Simulation summary

Within r²SCAN, LaRhGa₂ (P2₁/m) is found to have a nearest neighbours (Rh–Ga) of 2.61 Å and a nearest neighbours (La–Rh) of 2.79 Å.

Cr₅Mn (Cmmm) was studied in r²SCAN, where its nearest neighbours (Cr–Cr) equals 2.58 Å and its nearest neighbours (Cr–Mn) equals 2.58 Å.

Within r2SCAN+rVV10, Ba6As3Se (P21/c) is found to have a nearest neighbours (Ba–As) of 3.15 Å and a nearest neighbours (Ba–Se) of 3.17 Å.

Within r²SCAN, SrCu2S2 (Pnma) is found to have a nearest neighbours (Cu–S) of 2.33 Å and a nearest neighbours (Sr–S) of 2.95 Å.

C₁₄H₂₈Co₃N₆O₂₀P₄ (P-1) was studied in r2SCAN+rVV10, where its nearest neighbours (Co–O) equals 2.00 Å.

Within r2SCAN+rVV10, C₂H₇O₈PSr (P2₁/c) is found to have a nearest neighbours (H–O) of 0.98 Å, a nearest neighbours (H–C) of 1.10 Å, a nearest neighbours (C–O) of 1.25 Å, a nearest neighbours (P–O) of 1.50 Å and a nearest neighbours (Sr–O) of 2.55 Å.

Within r2SCAN+rVV10, C2H8Co2O8P2 (P21/c) is found to have a nearest neighbours (H–O) of 0.98 Å, a nearest neighbours (H–C) of 1.09 Å, a nearest neighbours (P–O) of 1.51 Å and a nearest neighbours (Co–O) of 2.04 Å.

V₈Zn₂C₃N₃ (P-3m1) was studied in r²SCAN, where its nearest neighbours (V–N) equals 1.97 Å, its nearest neighbours (V–C) equals 1.98 Å and its nearest neighbours (V–Zn) equals 2.74 Å.

Within r²SCAN, Mg3Ag12Al (P4/mmm) is found to have a nearest neighbours (Ag–Ag) of 2.85 Å, a nearest neighbours (Ag–Al) of 2.85 Å and a nearest neighbours (Mg–Ag) of 2.91 Å.

Ba₂Sb₄SiS₁₀ (P4₂/mbc) was studied in r2SCAN+rVV10, where its nearest neighbours (Si–S) equals 2.13 Å, its nearest neighbours (Sb–S) equals 2.45 Å and its nearest neighbours (Ba–S) equals 3.24 Å.

ordered ScMg₀.₅Zn₂.₅ (Amm2) was studied in r²SCAN, where its nearest neighbours (Mg–Zn) equals 2.68 Å, its nearest neighbours (Zn–Zn) equals 2.68 Å and its nearest neighbours (Sc–Zn) equals 2.82 Å.

Within r²SCAN, MnPd3 (P63/mmc) is found to have a nearest neighbours (Mn–Pd) of 2.75 Å.

Within r²SCAN, Hf₅MnSb₂ (I4/mcm) is found to have a nearest neighbours (Hf–Hf) of 2.76 Å, a nearest neighbours (Hf–Mn) of 2.76 Å, a nearest neighbours (Mn–Mn) of 2.76 Å and a nearest neighbours (Hf–Sb) of 2.88 Å.

Sc₃GaO₆ (Cmc2₁) was studied in r²SCAN, where its nearest neighbours (Ga–O) equals 1.82 Å and its nearest neighbours (Sc–O) equals 2.05 Å.

Within r²SCAN, ZnInGa (F-43m) is found to have a nearest neighbours (Zn–Ga) of 2.72 Å and a nearest neighbours (Zn–In) of 2.72 Å.

Within r²SCAN, SnSiP3 (Pnma) is found to have a nearest neighbours (P–P) of 2.17 Å, a nearest neighbours (Si–P) of 2.26 Å and a nearest neighbours (Sn–P) of 2.75 Å.

Within r2SCAN+rVV10, (H₃O)Br·2H₂O (P1) is found to have a nearest neighbours (O–H) of 0.98 Å and a nearest neighbours (H–Br) of 2.05 Å.

Within r²SCAN, ZrNb₂Sb (Cmcm) is found to have a nearest neighbours (Nb–Sb) of 2.85 Å, a nearest neighbours (Nb–Nb) of 2.87 Å and a nearest neighbours (Zr–Sb) of 2.93 Å.

PdCd2In (P63/mmc) was studied in r²SCAN, where its nearest neighbours (Pd–In) equals 2.68 Å and its nearest neighbours (Pd–Cd) equals 2.80 Å.

TlIn₂PuI₆ (R3) was studied in r2SCAN+U, where its nearest neighbours (Pu–I) equals 3.10 Å, its nearest neighbours (In–I) equals 3.45 Å and its nearest neighbours (Tl–I) equals 3.46 Å.

Sc₃Al₅O₁₂ (Ia-3d) was studied in r²SCAN, where its nearest neighbours (Al–O) equals 1.75 Å and its nearest neighbours (Sc–O) equals 2.22 Å.

Na₃MnCr₂O₆ (C2/m) was studied in r2SCAN+U, where its nearest neighbours (Mn–O) equals 1.98 Å, its nearest neighbours (Cr–O) equals 1.99 Å and its nearest neighbours (Na–O) equals 2.28 Å.

Within r2SCAN+rVV10, Na₃Ac₂BiS₆ (C2/m) is found to have a nearest neighbours (Bi–S) of 2.85 Å, a nearest neighbours (Na–S) of 2.90 Å and a nearest neighbours (Ac–S) of 2.97 Å.

MgNi2In2 (P-3m1) was studied in r²SCAN, where its nearest neighbours (Ni–In) equals 2.56 Å and its nearest neighbours (Mg–Ni) equals 2.62 Å.

InTa4Te6Se2 (Imm2) was studied in r2SCAN+rVV10, where its nearest neighbours (Ta–Se) equals 2.51 Å, its nearest neighbours (In–Te) equals 2.71 Å and its nearest neighbours (Ta–Te) equals 2.73 Å.

Ti₃PtN (R-3c) was studied in r²SCAN, where its nearest neighbours (Ti–N) equals 2.06 Å and its nearest neighbours (Ti–Pt) equals 2.62 Å.

Within r2SCAN+rVV10, Ra₂HgSb₂ (Ibam) is found to have a nearest neighbours (Hg–Sb) of 2.96 Å and a nearest neighbours (Ra–Hg) of 3.50 Å.

Rh₂IrZn₅ (I4/mmm) was studied in r²SCAN, where its nearest neighbours (Ir–Zn) equals 2.59 Å, its nearest neighbours (Rh–Zn) equals 2.59 Å and its nearest neighbours (Zn–Zn) equals 2.59 Å.

Within r²SCAN, TlAgSe (Pnma) is found to have a nearest neighbours (Ag–Se) of 2.67 Å and a nearest neighbours (Tl–Se) of 3.25 Å.

Within r²SCAN, Cs₂W₂O₇ (P2₁/c) is found to have a nearest neighbours (W–O) of 1.77 Å and a nearest neighbours (Cs–O) of 2.90 Å.

LiPb2US5 (Cmc21) was studied in r2SCAN+rVV10, where its nearest neighbours (Li–S) equals 2.37 Å, its nearest neighbours (U–S) equals 2.57 Å and its nearest neighbours (Pb–S) equals 2.77 Å.

Within r²SCAN, AgZr₃S₆ (R-3) is found to have a nearest neighbours (Zr–S) of 2.57 Å and a nearest neighbours (Ag–S) of 2.72 Å.